{"compound": "Σ33 (441)[1-10] symmetric tilt grain boundary in CsCl-type IrAl", "method": "LAK + Landauer transport", "remark": "the same calculation in r2SCAN missed its lab check on pure metals' clean boundaries; may not be converged", "specific resistance (resistance × area) [fΩ m²]": 9.45, "mean electron reflectivity [%]": 72.7, "area-normalized Landauer conductance [×10¹⁵ S/m²]": 0.07701}
{"compound": "Σ67 (337)[1-10] symmetric tilt grain boundary in fluorite NiSi2", "method": "LAK + Landauer transport", "remark": "the same calculation in r2SCAN missed its lab check on pure metals' clean boundaries; a lower structure may exist; may depend on the cell's size", "specific resistance (resistance × area) [fΩ m²]": 2.92, "mean electron reflectivity [%]": 60.8, "area-normalized Landauer conductance [×10¹⁵ S/m²]": 0.2080}
{"compound": "asymmetric 52.2° grain boundary (5 -11 3)/(-5 -9 7) (Σ31) in fcc Ir", "method": "LAK + Landauer transport", "remark": "the same calculation in r2SCAN missed its lab check", "specific resistance (resistance × area) [fΩ m²]": 0.609, "mean electron reflectance with the (5 -11 3) grain as the incident side [%]": 55.3, "mean electron reflectance with the (-5 -9 7) grain as the incident side [%]": 53.3, "area-normalized Landauer conductance [×10¹⁵ S/m²]": 0.8921}
{"compound": "asymmetric 54.0° grain boundary (-2 -11 8)/(-4 -1 2) (Σ63) in CsCl-type NiAl", "method": "r²SCAN + Landauer transport", "remark": "this method missed its lab check on pure metals' clean boundaries; may depend on the cell's size; may not be converged", "specific resistance (resistance × area) [fΩ m²]": 0.653, "mean electron reflectance with the (-2 -11 8) grain as the incident side [%]": 40.4, "mean electron reflectance with the (-4 -1 2) grain as the incident side [%]": 39.8, "area-normalized Landauer conductance [×10¹⁵ S/m²]": 0.6142}
{"compound": "Σ3 (111)[1-10] symmetric tilt grain boundary in rock-salt ZrN", "method": "LAK + Landauer transport", "remark": "the same calculation in r2SCAN missed its lab check on pure metals' clean boundaries", "specific resistance (resistance × area) [fΩ m²]": 0.737, "mean electron reflectivity [%]": 46.2, "area-normalized Landauer conductance [×10¹⁵ S/m²]": 0.6267}
{"compound": "bcc Mo(110) / one sheet of graphene / CsCl-type NiAl(110) junction", "system": "from the bottom layer upward, supercells of 19:26:12 surface cells, maximum applied strain 2.5%, layer-to-layer rotations of 5° then 8° in the close-packed rows, zigzag rows for the sheet", "method": "PBEsol + Landauer transport", "remark": "the same calculation in r2SCAN missed its lab check on sharp joins of pure metals; an idealized interface", "specific resistance (resistance × area) [fΩ m²]": 10.2, "mean electron reflection probability for incidence from the lower Mo [%]": 92.3, "mean R for electrons entering the interface from the upper NiAl [%]": 91.3, "area-normalized Landauer conductance [×10¹⁵ S/m²]": 0.09029}
{"compound": "W/Ta(7 ML)/W heterostructure with all layers bcc (110)", "system": "layers bottom-up, max. strain 2.7%, close-packed directions parallel", "method": "PBEsol with spin–orbit coupling + Landauer transport", "remark": "the same calculation in r2SCAN missed its lab check on sharp joins of pure metals; an idealized interface", "specific resistance (resistance × area) [fΩ m²]": 1.43, "mean electron reflectivity [%]": 50.2, "area-normalized Landauer conductance [×10¹⁵ S/m²]": 0.3515}
{"compound": "C40 TaSi2(0001)/Cl/C40 TaSi2(0001) junction with 6.7 Cl atoms/nm²", "system": "written bottom/top, parallel close-packed rows", "method": "LAK + Landauer transport", "remark": "the same calculation in r2SCAN missed its lab check on sharp joins of pure metals; an idealized interface", "specific resistance (resistance × area) [fΩ m²]": 10.7, "mean electron reflectivity [%]": 78.2, "area-normalized Landauer conductance [×10¹⁵ S/m²]": 0.07335}
{"compound": "(11-23) twin boundary in WC-type WC", "method": "LAK + Landauer transport", "remark": "the same calculation in r2SCAN missed its lab check on pure metals' clean boundaries", "specific resistance (resistance × area) [fΩ m²]": 13.5, "mean electron reflectivity [%]": 73.6, "area-normalized Landauer conductance [×10¹⁵ S/m²]": 0.05456}
{"compound": "CSL Σ=3 asymmetric tilt boundary in fcc Cu, with (77-5) of one grain facing (-1 -1 11) of the other and a common [1-10] tilt axis", "method": "PBEsol + Landauer transport", "remark": "the same calculation in r2SCAN missed its lab check; may depend on the cell's size", "specific resistance (resistance × area) [fΩ m²]": 0.121, "mean electron reflectivity [%]": 11.9, "area-normalized Landauer conductance [×10¹⁵ S/m²]": 0.9863}
{"compound": "Σ3(774)/(558)[1-10] asymmetric tilt GB in bcc Nb", "method": "r²SCAN + Landauer transport", "remark": "this method missed its lab check; may depend on the cell's size; may not be converged", "specific resistance (resistance × area) [fΩ m²]": 0.706, "mean electron reflectance with the (774) grain as the incident side [%]": 56.8, "mean electron reflectance with the (558) grain as the incident side [%]": 57.1, "area-normalized Landauer conductance [×10¹⁵ S/m²]": 0.8067}
{"compound": "Σ5 (430)/(100)[001] asymmetric tilt grain boundary in fcc Al", "method": "LAK + Landauer transport", "remark": "the same calculation in r2SCAN missed its lab check", "specific resistance (resistance × area) [fΩ m²]": 0.423, "mean electron reflectance with the (430) grain as the incident side [%]": 35.3, "mean electron reflectance with the (100) grain as the incident side [%]": 38.9, "area-normalized Landauer conductance [×10¹⁵ S/m²]": 0.8767}
{"compound": "C49 ZrSi2(001)/Cl/C49 ZrSi2(001) junction with 7.3 Cl atoms/nm²", "system": "written bottom/top, parallel close-packed rows", "method": "r²SCAN + Landauer transport", "remark": "this method missed its lab check on sharp joins of pure metals; an idealized interface; may not be converged; a lower structure may exist", "specific resistance (resistance × area) [fΩ m²]": 15.8, "mean electron reflectivity [%]": 85.4, "area-normalized Landauer conductance [×10¹⁵ S/m²]": 0.05413}
{"compound": "asymmetrical 86° grain boundary (8 -9 1 5)/(4 -3 -1 -15) of hcp Ru", "method": "PBEsol + Landauer transport", "remark": "the same calculation in r2SCAN missed its lab check", "specific resistance (resistance × area) [fΩ m²]": 0.816, "mean electron reflectance with the (8 -9 1 5) grain as the incident side [%]": 54.2, "mean electron reflectance with the (4 -3 -1 -15) grain as the incident side [%]": 60.1, "area-normalized Landauer conductance [×10¹⁵ S/m²]": 0.7002}
{"compound": "the Σ57 (227)[1-10] symmetric tilt grain boundary in bcc Mo", "method": "LAK + Landauer transport", "remark": "the same calculation in r2SCAN missed its lab check", "specific resistance (resistance × area) [fΩ m²]": 0.963, "mean electron reflectivity [%]": 53.2, "area-normalized Landauer conductance [×10¹⁵ S/m²]": 0.5529}
{"compound": "47°-misoriented asymmetric (-3 7 -6)/(-3 1 -6) grain boundary in C11b-phase WSi2", "method": "PBEsol + Landauer transport", "remark": "the same calculation in r2SCAN missed its lab check on pure metals' clean boundaries; a lower structure may exist; sensitive to the cell, as the crystal has few channels", "specific resistance (resistance × area) [fΩ m²]": 21.6, "mean electron reflectance with the (-3 7 -6) grain as the incident side [%]": 76.3, "mean electron reflectance with the (-3 1 -6) grain as the incident side [%]": 78.3, "area-normalized Landauer conductance [×10¹⁵ S/m²]": 0.03578}
{"compound": "CsCl-type IrAl(110) / 4 atomic planes of hcp Ru(0001) / CsCl-type IrAl(110) junction", "system": "listed bottom to top, 5:10:5 surface-cell match, strain ≤ 3.2%, close-packed rows parallel", "method": "LAK + Landauer transport", "remark": "the same calculation in r2SCAN missed its lab check on sharp joins of pure metals; an idealized interface", "specific resistance (resistance × area) [fΩ m²]": 11.3, "mean electron reflectivity [%]": 76.1, "area-normalized Landauer conductance [×10¹⁵ S/m²]": 0.06727}
{"compound": "bcc W(110) / 4 atomic planes of hcp Ti(0001) / fcc Cu(111) junction", "system": "bottom-up layer order, 10:9:12 surface meshes in the common cell, largest strain 2.2%, in-plane misorientation of close-packed rows 0° between layers 1 and 2 and 29° between layers 2 and 3", "method": "r²SCAN + Landauer transport", "remark": "this method missed its lab check on sharp joins of pure metals; an idealized interface", "specific resistance (resistance × area) [fΩ m²]": 6.00, "mean electron reflection probability for incidence from the lower W [%]": 83.1, "average reflection probability R for electrons incident from the upper Cu side [%]": 87.3, "area-normalized Landauer conductance [×10¹⁵ S/m²]": 0.1420}
{"compound": "CsCl-type NiAl(110) / 4 atomic planes of Mo2N (fcc metal with ordered N in half of its octahedral holes)(001) / CsCl-type NiAl(110) junction", "system": "bottom-up layer order, 3:2:3 surface meshes in the common cell, largest strain 3.2%, in-plane misorientation of close-packed rows 11° between layers 1 and 2 and 11° between layers 2 and 3", "method": "PBEsol + Landauer transport", "remark": "the same calculation in r2SCAN missed its lab check on sharp joins of pure metals; an idealized interface", "specific resistance (resistance × area) [fΩ m²]": 3.04, "mean electron reflectivity [%]": 75.7, "area-normalized Landauer conductance [×10¹⁵ S/m²]": 0.2491}
{"compound": "fault with a displacement of approximately [0.62 -0.62 0.62] that started as the 1/2[1 -1 1] antiphase boundary on the (1 2 1) plane of CsCl-type OsAl", "method": "PBEsol + Landauer transport", "remark": "the same calculation in r2SCAN missed its lab check on pure metals' clean boundaries; it slid to another displacement vector as it relaxed", "specific resistance (resistance × area) [fΩ m²]": 1.25, "mean electron reflectivity [%]": 63.4, "area-normalized Landauer conductance [×10¹⁵ S/m²]": 0.5072}
{"compound": "hcp-Ru(0001)/CrB-type-HfAl(001) interface", "system": "listed bottom to top, 8:3 surface-cell match, strain ≤ 2%, close-packed rows parallel", "method": "r²SCAN + Landauer transport", "remark": "this method missed its lab check on sharp joins of pure metals; an idealized interface; it has moments that may be an artifact", "specific resistance (resistance × area) [fΩ m²]": 2.66, "mean electron reflection probability for incidence from the lower Ru [%]": 85.6, "mean R for electrons entering the interface from the upper HfAl [%]": 42.3, "area-normalized Landauer conductance [×10¹⁵ S/m²]": 0.2403}
{"compound": "asymmetric 61.9° grain boundary (1 -5 5)/(-7 -1 1) (Σ17) in L12 Ni3Si", "method": "PBEsol + Landauer transport", "remark": "the same calculation in r2SCAN missed its lab check on pure metals' clean boundaries; a form of nearly equal energy has another resistance", "specific resistance (resistance × area) [fΩ m²]": 13.0, "mean electron reflectance with the (1 -5 5) grain as the incident side [%]": 79.2, "mean electron reflectance with the (-7 -1 1) grain as the incident side [%]": 77.5, "area-normalized Landauer conductance [×10¹⁵ S/m²]": 0.06031}
{"compound": "TaN (0001) twin boundary (WC type)", "method": "LAK + Landauer transport", "remark": "the same calculation in r2SCAN missed its lab check on pure metals' clean boundaries; sensitive to the cell, as the crystal has few channels; may not be converged", "specific resistance (resistance × area) [fΩ m²]": 134, "mean electron reflectivity [%]": 70.8, "area-normalized Landauer conductance [×10¹⁵ S/m²]": 0.005263}
{"compound": "Σ41 (910)[001] symmetric tilt grain boundary in fcc Rh", "method": "r²SCAN + Landauer transport", "remark": "this method missed its lab check", "specific resistance (resistance × area) [fΩ m²]": 0.201, "mean electron reflectivity [%]": 32.4, "area-normalized Landauer conductance [×10¹⁵ S/m²]": 1.610}
{"compound": "bcc Mo(110) / Y-terminated C15 Al2Y(111) junction", "system": "bottom layer named first, 23:6 surface-cell coincidence, residual strain ≤ 1.5%, close-packed rows at 9° to those of the preceding crystal", "method": "LAK + Landauer transport", "remark": "the same calculation in r2SCAN missed its lab check on sharp joins of pure metals; an idealized interface", "specific resistance (resistance × area) [fΩ m²]": 2.31, "mean electron reflection probability for incidence from the lower Mo [%]": 77.5, "mean R for electrons entering the interface from the upper Al2Y [%]": 38.6, "area-normalized Landauer conductance [×10¹⁵ S/m²]": 0.2515}
{"compound": "rock-salt TiN(001) / hcp Ru(0001) junction", "system": "bottom layer named first, 11:16 surface-cell coincidence, residual strain ≤ 1.5%, close-packed rows at 4° to those of the preceding crystal", "method": "r²SCAN + Landauer transport", "remark": "this method missed its lab check on sharp joins of pure metals; an idealized interface; a lower structure may exist", "specific resistance (resistance × area) [fΩ m²]": 1.09, "average reflected fraction of electrons incident from the lower TiN crystal [%]": 51.3, "average reflection probability R for electrons incident from the upper Ru side [%]": 67.7, "area-normalized Landauer conductance [×10¹⁵ S/m²]": 0.5469}
{"compound": "Σ5 (201) twin boundary in B20 CoSi", "method": "r²SCAN + Landauer transport", "remark": "this method missed its lab check on pure metals' clean boundaries; sensitive to the cell, as the crystal has few channels; may not be converged", "specific resistance (resistance × area) [fΩ m²]": 194, "mean electron reflectivity [%]": 92.7, "area-normalized Landauer conductance [×10¹⁵ S/m²]": 0.004787}
{"compound": "asymmetric 43.2° grain boundary (5 -8 4)/(-10 -2 1) (Σ35) in CsCl-type RhAl", "method": "r²SCAN + Landauer transport", "remark": "this method missed its lab check on pure metals' clean boundaries", "specific resistance (resistance × area) [fΩ m²]": 3.31, "mean electron reflectance with the (5 -8 4) grain as the incident side [%]": 57.8, "mean electron reflectance with the (-10 -2 1) grain as the incident side [%]": 61.1, "area-normalized Landauer conductance [×10¹⁵ S/m²]": 0.1796}
{"compound": "Σ13 (320)[001] symmetric tilt grain boundary in CsCl-type RuAl", "method": "PBEsol + Landauer transport", "remark": "the same calculation in r2SCAN missed its lab check on pure metals' clean boundaries; may depend on the cell's size; its magnetic state is unsure", "specific resistance (resistance × area) [fΩ m²]": 1.03, "mean electron reflectivity [%]": 58.2, "area-normalized Landauer conductance [×10¹⁵ S/m²]": 0.5670}
{"compound": "Σ3 (110) twist grain boundary in L12 Al3Sc", "method": "PBEsol + Landauer transport", "remark": "the same calculation in r2SCAN missed its lab check on pure metals' clean boundaries", "specific resistance (resistance × area) [fΩ m²]": 2.16, "mean electron reflectivity [%]": 55.4, "area-normalized Landauer conductance [×10¹⁵ S/m²]": 0.2561}
{"compound": "bcc W(110) / Mo-terminated A15 Mo3Si(001) junction", "system": "bottom layer named first, 20:6 surface-cell coincidence, residual strain ≤ 1.7%, close-packed rows at 10° to those of the preceding crystal", "method": "r²SCAN + Landauer transport", "remark": "this method missed its lab check on sharp joins of pure metals; an idealized interface; may not be converged; a lower structure may exist", "specific resistance (resistance × area) [fΩ m²]": 1.78, "mean electron reflection probability for incidence from the lower W [%]": 59.1, "mean R for electrons entering the interface from the upper Mo3Si [%]": 58.7, "area-normalized Landauer conductance [×10¹⁵ S/m²]": 0.3315}
{"compound": "Σ3 (112)[1-10] symmetric tilt grain boundary in fluorite CoSi2", "method": "PBEsol + Landauer transport", "remark": "the same calculation in r2SCAN missed its lab check on pure metals' clean boundaries", "specific resistance (resistance × area) [fΩ m²]": 1.63, "mean electron reflectivity [%]": 57.0, "area-normalized Landauer conductance [×10¹⁵ S/m²]": 0.3506}